{"formula": "a stack of amorphous Al2O3 on monolayer WSe2", "case": "interface 2", "xc": "HSE06+D3(BJ)", "remark": "one small model of the interface; this method missed its lab check", "valence band offset (VBM of monolayer WSe2 less that of amorphous Al2O3) [eV]": 2.20, "conduction band offset (CBM of amorphous Al2O3 less that of monolayer WSe2) [eV]": 1.49}
{"formula": "OH/NH-covered β-Si3N4(0001), with 6.0 OH nm⁻² and 6.0 NH nm⁻²", "case": "reaction C4H12NOSi* + H* → C4H13NOSi at a full inhibitor layer of bis(dimethylamino)dimethylsilane (bound by SiMe2(NMe2)2 + H* → SiC4H12N* + C2H7N; 2.0 per nm²), 1.50 nm² cell", "xc": "transition-state theory on optB88-vdW//r2SCAN+rVV10", "remark": "r2SCAN+rVV10 missed its lab check on layers' densities and losses; the products lie above the transition state; the slab has a lower form", "Arrhenius activation energy of the forward reaction (250 °C) [eV]": 2.54, "log10 of the rate constant of the forward reaction in s⁻¹ (250 °C)": -13.3}
{"formula": "polar orthorhombic (Pca21) HfO2 with Te on 3.12% of the cation sites", "case": "stress-free, one quasi-random Hf31TeO64 cell, uniform polarization reversal with the polar and spacer layers swapping roles", "xc": "DFT-LDA", "remark": "the same calculation in r2SCAN+rVV10 missed its lab check; real films switch at far lower fields", "intrinsic coercive field from the path's steepest slope (forward) [MV/cm]": 21.1, "intrinsic coercive field from the path's steepest slope (backward) [MV/cm]": 21.1}
{"formula": "low-density amorphous InGaZnO4 (4.75 g/cm³)", "case": "O atom (bonded to 2 Ga and 1 Zn; 3.45 Å from the defect) at an O vacancy holding two H (charge +2; as one H on metal and a hydroxyl; the missing O was bonded to 1 Ga and 2 Zn; nearest metals Ga at 1.8 Å, Zn at 2.5 Å, Zn at 2.8 Å, In at 3.1 Å and Ga at 3.7 Å)", "xc": "HSE06 on r2SCAN geometries", "remark": "such values missed their lab check; a learned potential made the glass", "quadrupole coupling C_Q of ¹⁷O [MHz]": 5.34}
{"formula": "monoclinic ZrO2(010) between TiN(001) electrodes with 5.5 more O per nm²", "case": "N atom (bonded to 4 Ti at 1.98 to 2.18 Å; 2.2 Å from the defect's centre; in the electrode's outer plane) at a Ti vacancy (in the electrode's outer plane) in a stack", "xc": "PBEsol ΔSCF on r2SCAN geometries", "remark": "atoms' shifts narrowly missed their lab check; one small model of the interface; includes a wider rearrangement of the stack; atoms move off their sites", "core-level N 1s binding energy (from the Fermi level, calibrated to one measured line) [eV]": 396.22, "core-level N 1s binding-energy shift (relative to the mean line inside the electrode without the defect) [eV]": -1.17, "initial-state part of the N 1s shift (relative to the mean line inside the electrode without the defect) [eV]": -1.16, "final-state (screening) part of the N 1s shift (relative to the mean line inside the electrode without the defect) [eV]": -0.01}
{"formula": "α-cristobalite SiO2(101) with single silanols (one OH per surface Si) at 4.9 per nm²", "case": "reaction O-Mo(NtBu)2(NMe2)* + H → O-Mo(NtBu)2* + HNMe2 (ligand's removal by a hydrogen atom; following O-H* + Mo(NtBu)2(NMe2)2 → O-Mo(NtBu)2(NMe2)* + HNMe2; the grafted Mo is bonded to one O of the surface), 1.63 nm² cell", "xc": "rev-vdW-DF2//r2SCAN+rVV10", "remark": "not checked against measurements", "reaction energy (from the separated reactants to the separated products) [eV]": -0.66, "reaction energy (from the separated reactants to the adsorbed products, before desorption) [eV]": -2.01, "desorption energy of the gaseous product [eV]": 1.35}
{"formula": "aqueous cleavage of the Si-C bond of Si(OH)3-CH2OH (a cluster model of a low-k film, as made or after a plasma) by water", "case": "3 further explicit waters, in pure water, associative path", "xc": "LC-ωPBE-D3(BJ)/SMD//B3LYP-D4", "remark": "this method missed its lab check", "Gibbs energy barrier at 25 °C (largest rise from the reactants or any minimum reached first) [kJ/mol]": 182.6, "log10 of the Eyring rate per bond in s⁻¹ (25 °C, in pure water)": -19.2}
{"formula": "clean W(110)", "case": "reaction Mo(cht)(CO)3 → C10H7MoO3* + H* (by C-H scission; Mo(cht)(CO)3 = tricarbonyl(cycloheptatriene)molybdenum), 1.13 nm² cell, gas at 10 Pa", "xc": "transition-state theory on rev-vdW-DF2//r2SCAN+rVV10", "remark": "this method missed its lab check on sticking probabilities", "log10 of the reverse rate constant in s⁻¹ (250 °C)": 3.4, "log10 of the reaction probability per collision (250 °C)": 0.0}
{"formula": "gaseous ZrCpH3", "case": "name: (cyclopentadienyl)trihydridozirconium", "xc": "ωB97X-D3(BJ)", "zero-point energy [eV]": 2.796}
{"formula": "wurtzite zinc oxide", "sg": "P63mc", "case": "Fe_Zn center, charge +1, 5 unpaired electrons, no free-carrier scattering, 1e20 defects/cm³, 300 K, relaxation-time approximation", "xc": "HSE06 (partly with r2SCAN force constants) + T-matrix and Boltzmann transport", "remark": "the same calculation in r2SCAN missed its lab check on dopants that give free carriers; the defect's scattering is probably a little low; leaves out scattering by the defect's spin or reorientation", "phonon frequency (below which 50% of the heat is carried) [THz]": 2.0, "phonon mean free path (below which 50% of the heat is carried) [nm]": 170}
{"formula": "amorphous oxide with a metal composition of In:Ga:Zn = 4:1:1", "case": "In atom (bonded to 5 O; to 6 O without the defect; 3.75 Å from the defect) at interstitial H (charge -1; as H on metal; nearest metals In at 1.8 Å, In at 1.9 Å, Zn at 3.1 Å, In at 3.3 Å and Ga at 3.3 Å)", "xc": "LAK on r2SCAN geometries", "remark": "such values missed their lab check, which had only other elements; a learned potential made the glass; usually not the lowest form at this charge; the sign means little, as η is near 1", "quadrupole coupling C_Q of ¹¹⁵In [MHz]": 196}
{"formula": "Si(111):H (1 H per top Si)", "case": "etch step (*Si)3Si• + BCl3(g) → (*Si)3SiCl + BCl2(g) (the dangling bond taking Cl from BCl3), 1.15 nm² cell", "xc": "rev-vdW-DF2//r2SCAN+rVV10", "remark": "not checked against measurements", "reaction energy (from the separated reactants to the separated products) [eV]": 0.80, "reaction energy (from the separated reactants to the adsorbed products, before desorption) [eV]": 0.56, "desorption energy of the gaseous product [eV]": 0.24}
{"formula": "cyclo[CCCH2CH2CH(O)CHCH2CH2]* + O* → cyclo[CCCH2CH2CCH(O)CH2CH2]* + OH* on Ir(211)", "xc": "harmonic transition-state theory on r2SCAN+rVV10//rev-vdW-DF2", "remark": "the same calculation in rev-vdW-DF2 missed its lab check on barriers; a lower path, on which other bonds change too, may exist; a much lower path may exist", "log10 of the forward rate constant in s⁻¹ (200 °C, per site at unit coverages)": -12.5, "log10 of the forward rate constant in s⁻¹ (300 °C, per site at unit coverages)": -8.0, "log10 of the forward rate constant in s⁻¹ (400 °C, per site at unit coverages)": -4.8, "log10 of the backward rate constant in s⁻¹ (300 °C, per site at unit coverages)": -7.5}
{"formula": "paratellurite (tellurium dioxide)", "case": "Sn_Te center, with the pure elements as reservoirs", "xc": "r2SCAN with HSE06 band edges", "remark": "not checked against measurements", "formation energy with Fermi level in mid gap [eV]": -0.56, "most stable charge with Fermi level in mid gap [e]": 0.00}
{"formula": "AlN(0001), with NH2 on three in four of the top Al atoms and NH3 on the rest", "case": "tetrakis(dimethylamido)hafnium adsorbed, 1.00 nm² cell, gas at 10 Pa", "xc": "transition-state theory on optB88-vdW//r2SCAN+rVV10", "remark": "not checked against measurements; the polar slab has an unscreened field", "log10 of the equilibrium fractional coverage by the intact molecule, ignoring reactions (250 °C)": -7.4}
{"formula": "HfO2:Y (Pca2₁, Y on 6.25% of cation sites, 1.56% of O sites vacant for charge balance), dopants filling adjacent (010) cation planes in turn", "case": "stress-free, Hf30Y2O63 cell, uniform polarization reversal through the tetragonal structure", "xc": "r2SCAN+rVV10", "volume per cation site (at the transition state) [Å³]": 33.42, "calculated band gap (at the transition state) [eV]": 4.29}
{"formula": "initially bare rutile TiO2(110), after adsorbing 1.7 HBr per nm²", "case": "1.15 nm² cell", "xc": "HSE06//r2SCAN+rVV10", "remark": "sensitive to the slab's thickness", "shift of the vacuum level from the unmodified surface (against the potential deep in the slab) [eV]": 0.29}
{"formula": "the reaction Rh(acac)2* → Rh(acac)* + acac* on Rh(111)", "case": "acac: acetylacetonate", "xc": "r2SCAN+rVV10//rev-vdW-DF2", "remark": "this method puts whole depositions too far uphill; the slab's lower magnetic state isn't used", "reaction energy (each species adsorbed separately) [eV]": 0.98}
{"formula": "reaction of adsorbed TiCl4 with adsorbed H to form adsorbed TiCl3 and adsorbed HCl on the Al-terminated (110) facet of Al3Ti", "xc": "rev-vdW-DF2", "Ti-Cl distance in the transition state (breaking bond) [Å]": 2.94, "Cl-H distance in the transition state (forming bond) [Å]": 1.36, "magnitude of the transition state's imaginary frequency (rigid slab) [cm-1]": 43, "net Bader charge on the adsorbate in the transition state [e]": -1.23, "zero-point correction to the forward barrier [eV]": -0.04}
{"formula": "gas-phase ion-pair formation e⁻ + BMe2(OH2) → BMe(OH2)⁺ + CH3⁻ + e⁻", "xc": "ωB97M-V//ωB97X-D3(BJ)", "remark": "not checked against measurements", "thermochemical threshold energy at 0 K [eV]": 9.58}
{"formula": "AlN (wurtzite), Mg content 25% and Sn content 25% of cation sites", "case": "stress-free, one quasi-random Al24Mg12Sn12N48 cell, single domain", "xc": "HSE", "remark": "not checked against measurements", "elastic constant C11 [GPa]": 298, "elastic constant C12 [GPa]": 116, "elastic constant C13 [GPa]": 96, "elastic constant C33 [GPa]": 280, "elastic constant C44 [GPa]": 87}
{"formula": "TaF/ε-TaN(10-11) (N-terminated surface)", "xc": "rev-vdW-DF2", "remark": "this method missed its lab check", "formation energy (against Ta(s), HF(g) and H2(g)) [eV]": -1.42}
{"formula": "P21/c Hf0.5Zr0.5O2 with 3.12% of the cations replaced by Mg, charge-balanced by O vacancies at 1.56% site concentration", "case": "clamped to the polar phase's (001) plane at 0% biaxial strain, in its own lowest orientation, one quasi-random Zr16Hf15MgO63 cell", "xc": "r2SCAN+rVV10", "effective coordination number of Mg": 5.8, "mean bond length of Mg [Å]": 2.120, "effective coordination number of Hf": 6.7, "mean bond length of Hf [Å]": 2.123, "effective coordination number of Zr": 6.6, "mean bond length of Zr [Å]": 2.135}
{"formula": "third intermediate in the aqueous cleavage of the Si-N bond of SiF3-NHSi(OH)3 (a cluster model of silicon nitride) by HF", "case": "3 further explicit waters, etchant at 1 mol/L, associative path; at this point: adduct", "xc": "ωB97M-V/SMD//B3LYP-D4", "Si-N Wiberg bond order (bond to the leaving group)": 0.42, "intrinsic atomic orbital charge on the central Si [e]": 1.98, "intrinsic atomic orbital charge on the leaving N [e]": -0.97, "Si-O Wiberg bond order (new bond)": 0.42}
{"formula": "oxygen vacancy (V_O) close to the interface between amorphous SiO2 and amorphous InGaZnO4", "case": "3.1 Å into the amorphous InGaZnO4 from interface 2, at a site bonded to 1 Ga + 1 In + 1 Zn", "xc": "r²SCAN", "remark": "one site in one model; a metastable level in HSE06; the glass itself may hold the carrier; not converged with the cell's size; a lower structure may be missing; the same calculation in HSE06 missed its lab check", "transition level above valence band of amorphous InGaZnO4 (+2/+1) [eV]": 1.49}
{"formula": "Si2Cl6* dissociation to SiCl2SiCl3* + Cl* on the NiSi(111) surface exposing both Ni and Si", "xc": "harmonic transition-state theory on r2SCAN+rVV10//rev-vdW-DF2", "remark": "the same calculation in rev-vdW-DF2 missed its lab check on barriers", "log10 of the forward rate constant in s⁻¹ (200 °C)": 6.8, "log10 of the forward rate constant in s⁻¹ (300 °C)": 7.8, "log10 of the forward rate constant in s⁻¹ (400 °C)": 8.4, "log10 of the backward rate constant in s⁻¹ (300 °C, per site at unit coverages)": -7.6, "log10 of the reaction probability per collision from the gas (300 °C)": -4.6}
{"formula": "orthorhombic MoCo2B4", "sg": "Immm", "case": "r2SCAN structure, axes a < b < c", "xc": "r²SCAN", "ballistic conductance per area (across the (001) plane) [×10¹⁵ S/m²]": 0.393, "ballistic conductance per area (across the (100) plane) [×10¹⁵ S/m²]": 0.513, "ballistic conductance per area (across the (010) plane) [×10¹⁵ S/m²]": 0.598, "ballistic conductance per area (across the (110) plane) [×10¹⁵ S/m²]": 0.576, "ballistic conductance per area (across the (101) plane) [×10¹⁵ S/m²]": 0.510, "ballistic conductance per area (across the (011) plane) [×10¹⁵ S/m²]": 0.588}
{"formula": "gas-phase reaction CoMe(CO)4 → Co(CO)4 + Me", "xc": "CCSD(T)//PBE0-D3(BJ)", "remark": "a large T1 diagnostic", "bond dissociation enthalpy at 298 K [kJ/mol]": 186.7}
{"formula": "vacant O site in amorphous In–Zn oxide (In:Zn = 1:3)", "case": "153-atom sample no. 2", "xc": "r²SCAN", "remark": "a learned potential made the glass; not checked against measurements", "mean energy over all O sites, relative to the most stable form found (charge +2, each only locally relaxed) [eV]": 1.55, "standard deviation of the energy over all O sites (charge +2, each only locally relaxed) [eV]": 0.59}
{"formula": "cubic Ge (germanium)", "sg": "Fd-3m", "case": "substitutional V on the Ge site at the (111) intrinsic stacking fault, charge +1", "xc": "PBEsol on rescaled r2SCAN geometries (VASP)", "remark": "not checked against measurements; the charge may not stay on the guest", "segregation energy (on the site nearest the fault plane, negative if bound) [eV]": -0.029, "segregation energy (on the lowest site near the fault, negative if bound) [eV]": -0.037}
{"formula": "electron-attachment-induced fragmentation of vapor-phase SiHF2I into SiF2I⁻ and neutral H", "xc": "CCSD(T)//ωB97X-D3(BJ)", "remark": "not checked against measurements", "thermochemical threshold energy at 0 K [eV]": 1.12}
{"formula": "[HfF(OH)2(H2O)4]⁺ cation in water", "case": "pentagonal bipyramidal, singlet", "xc": "ωB97M-V/SMD//B3LYP-D4 with no outer waters", "intrinsic atomic orbital charge on Hf [e]": 1.75, "intrinsic atomic orbital charge on the F ligand [e]": -0.58, "mean intrinsic atomic orbital charge per hydroxide ligand [e]": -0.48, "mean intrinsic atomic orbital charge per water ligand [e]": 0.20, "intrinsic atomic orbital charge on the most positive H [e]": 0.442}